the reaction CH3* → CH2* + H* on Mo(110) by optB88-vdW//rev-vdW-DF2 (remark: the same calculation in rev-vdW-DF2 missed its lab check) => activation energy (Ea) relative to the adsorbed reactant state 0.69 eV
CH3C(CH2)CH2* decomposition to tmm* and H* over Ru(10-15), tmm: trimethylenemethane by RPBE//rev-vdW-DF2 => activation energy (Ea) relative to the adsorbed reactant state 0.60 eV